Simulation summary

crystal, symmetry, case, functional, remark, density of states within about 0.4 eV of the Fermi level [states/eV per atom]
TaW7N8, "Pm, #6", "neutral W vacancy (site 2 of 7), 32-atom cell", AM05, -, 0.394
FePdSi4, R-3m, "Ag substituting for Pd, 1 in 4", LDA, -, 0.352
W4Ge3Si5, Amm2, "neutral Si vacancy (next to 1 Ge, 4 Si and 5 W), 24-atom cell", BLYP, -, 0.346
Mo3NbS8, P-6m2, "P substituting for S (site 4 of 4), 4.17% P", r²SCAN+D3(BJ)-ATM, doubtful, 0.261
TaWS4, "P-6m2, #187", "Nb dopant on a Ta site, 1 in 4", r²SCAN+D3(BJ), -, 0.327
ordered Ta0.5Nb0.5N, "P-6, #174", -, PBEsol, -, 0.131
ordered Ge2.5Si0.5C, "P3m1, #156", "neutral C vacancy (site 2 of 2), 32-atom cell", PBEsol, -, 0.199
Zr3Ag3In2, "Pmm2, #25", -, r2SCAN, -, 0.791